First-principles data

monoclinic gallium oxide, C_O–Cl_O pair, q = +1, 3-fold coordinated O site, host O–Ga bond lengths 1.84–1.94 Å; r2SCAN meta-GGA (remark: such values missed their lab check, which had only other elements); initial-state chemical shift of the gallium 2p binding energy for one atom 4.1 Å from the centre of the defect, referenced to the perfect lattice: 0.77 eV; initial-state chemical shift of the gallium 2p binding energy for one atom 4.7 Å from the centre of the defect, referenced to the perfect lattice: 0.55 eV
gallium nitride, F_N–Ge_Ga pair, in the q = +1 charge state; r2SCAN meta-GGA (remark: such values missed their lab check, which had only other elements); initial-state chemical shift of the gallium 2p binding energy for one atom 2.3 Å from the centre of the defect, referenced to the perfect lattice: 1.02 eV; Ga 2p binding energy shift from the defect-free crystal in the initial-state approximation, for one atom 2.4 Å from the defect centre (lower value of 2 site types at this distance): 0.98 eV; initial-state ΔEB(Ga 2p) w.r.t. perfect crystal (one atom at r = 2.4 Å from defect center, higher-valued of 2 site types at this r): 1.04 eV; initial-state chemical shift of the gallium 2p binding energy for one atom 3.1 Å from the centre of the defect, referenced to the perfect lattice: 0.48 eV; mean initial-state Ga 2p binding energy shift of 3 atoms at 4.2 Å from the defect centre, relative to the pristine crystal: 0.34 eV
gallium arsenide, Ti_Ga, in the q = +1 charge state; r2SCAN meta-GGA (remark: such values missed their lab check, which had only other elements; one k-point can split like atoms by about 0.3 eV); mean initial-state Ga 2p binding energy shift of 12 atoms at 4.0 Å from the defect centre, relative to the pristine crystal: 0.29 eV